crystal; case; functional; intrinsic atomic orbital charge on Ag [e]; intrinsic atomic orbital charge on the Br ligand [e]; mean intrinsic atomic orbital charge per water ligand [e]; intrinsic atomic orbital charge on the most positive H [e]
aqueous [AgBr(H2O)2]; distorted T-shaped, singlet; ωB97M-V/SMD//B3LYP-D4 with no outer waters; 0.66; -0.76; 0.05; 0.431